Calculated properties

[r²SCAN] In5AlAs6 (P-4m2, No. 115), under 6 GPa: calculated bandgap = 0.88 eV
[LDA] NiCu3 (Cmmm, No. 65), (100) in-plane biaxial strain of +2.4%: calculated bandgap = 0.00 eV [experiment: unstrained Cu0.75Ni0.25 (alloy, Fm-3m): band gap = 0 eV (metallic, no gap)]